Computed values

Within LDA, a nanosheet of orthorhombic LaI3 (No. 63) (1 layer thick) is found to have a CBM depth below vacuum of 4.2 eV.